[r²SCAN] V_O+H complex in a-SnZnO with Sn:Zn = 1:2, q = +1, H–Sn = 1.76 Å, H–Zn = 2.10 Å, nearest O at 2.56 Å from H (remark: a learned potential made the glass; this method's wavenumbers just missed their lab check): highest harmonic wavenumber of H = 1710 cm⁻¹, QB(H) = -0.42 e
[r²SCAN] hydrogen interstitial defect in a-In-Si-O, In/Si = 14/1, H sitting 1.76 Å from the In it is bonded to, first O neighbour of H at 2.35 Å, defect in the -1 charge state (remark: a learned potential made the glass; this method's wavenumbers just missed their lab check): highest harmonic wavenumber of H = 1654 cm⁻¹, QB(H) = -0.38 e
[r²SCAN] V_OH defect (one H inside an O vacancy) in a-In-Sn-Zn-O with In:Sn:Zn = 4:1:1, q = +1, H–Sn = 1.77 Å, H–In = 2.42 Å, nearest O at 2.64 Å from H (remark: a learned potential made the glass; this method's wavenumbers just missed their lab check): highest harmonic wavenumber of H = 1643 cm⁻¹, QB(H) = -0.42 e
[r²SCAN] V_OH defect (one H inside an O vacancy) in a-In-Ga-Sn-O with In:Ga:Sn = 1:1:1, q = -1, H–Ga = 1.67 and 1.76 Å, nearest O at 2.30 Å from H (remark: a learned potential made the glass; this method's wavenumbers just missed their lab check): highest harmonic wavenumber of H = 1759 cm⁻¹, QB(H) = -0.49 e
[r²SCAN] an O vacancy holding one H in amorphous In-Si-Zn oxide (In:Si:Zn = 3:1:2), charge +1, with H bonded to Zn at 1.72 Å, In at 2.04 Å, and 2.79 Å from the nearest O (remark: a learned potential made the glass; this method's wavenumbers just missed their lab check): highest harmonic wavenumber of H = 1378 cm⁻¹, QB(H) = -0.48 e
[r²SCAN] hydrogen interstitial defect in a-In-Mg-O, In/Mg = 5/1, charge state -1, H–In bond lengths 1.81, 2.11 and 2.22 Å, nearest H–O distance 2.46 Å (remark: a learned potential made the glass; this method's wavenumbers just missed their lab check): highest harmonic wavenumber of H = 1505 cm⁻¹, QB(H) = -0.44 e
[r²SCAN] interstitial hydrogen in amorphous indium gallium zinc oxide (In:Ga:Zn = 10:1:1), q = -1, H–In = 1.74 Å, H–Zn = 2.19 Å, nearest O at 2.75 Å from H (remark: a learned potential made the glass; this method's wavenumbers just missed their lab check): highest harmonic wavenumber of H = 1657 cm⁻¹, QB(H) = -0.37 e
[r²SCAN] V_OH defect (one H inside an O vacancy) in a-In-Al-Zn-O with In:Al:Zn = 3:1:2, q = -1, H–Al = 1.65 and 1.67 Å, nearest O at 2.65 Å from H (remark: a learned potential made the glass; this method's wavenumbers just missed their lab check): highest harmonic wavenumber of H = 1939 cm⁻¹, QB(H) = -0.83 e
[r²SCAN] interstitial H in amorphous In-Ga-Mg oxide (In:Ga:Mg = 1:1:1), charge -1, with H bonded to In at 1.85 Å, In at 1.95 Å, and 2.53 Å from the nearest O (remark: a learned potential made the glass; this method's wavenumbers just missed their lab check): highest harmonic wavenumber of H = 1428 cm⁻¹, QB(H) = -0.42 e
[r²SCAN] interstitial H in amorphous In-Nb oxide (In:Nb = 5:1), charge -1, with H bonded to In at 1.90 Å, Nb at 2.12 Å, and 2.46 Å from the nearest O (remark: a learned potential made the glass; this method's wavenumbers just missed their lab check): highest harmonic wavenumber of H = 1372 cm⁻¹, QB(H) = -0.52 e
[r²SCAN] V_O+H complex in a-InWO with In:W = 14:1, H sitting 1.69 Å from the In it is bonded to, first O neighbour of H at 2.49 Å, defect in the -1 charge state (remark: a learned potential made the glass; this method's wavenumbers just missed their lab check): highest harmonic wavenumber of H = 1869 cm⁻¹, QB(H) = -0.35 e
[r²SCAN] V_OH defect (one H inside an O vacancy) in a-In-Ga-Zn-O with In:Ga:Zn = 3:2:1, H sitting 1.52 Å from the Ga it is bonded to, first O neighbour of H at 2.60 Å, defect in the -1 charge state (remark: a learned potential made the glass; this method's wavenumbers just missed their lab check): highest harmonic wavenumber of H = 2123 cm⁻¹, QB(H) = -0.33 e
[r²SCAN] V_O+H complex in a-InTaO with In:Ta = 5:1, q = -1, H–Ta = 1.85 Å, H–In = 1.95 Å, nearest O at 2.37 Å from H (remark: a learned potential made the glass; this method's wavenumbers just missed their lab check): highest harmonic wavenumber of H = 1769 cm⁻¹, QB(H) = -0.52 e
[r²SCAN] interstitial hydrogen in amorphous indium hafnium zinc oxide (In:Hf:Zn = 3:1:2), q = -1, H–Zn = 1.64 Å, H–In = 1.94 Å, nearest O at 2.73 Å from H (remark: a learned potential made the glass; this method's wavenumbers just missed their lab check): highest harmonic wavenumber of H = 1634 cm⁻¹, QB(H) = -0.47 e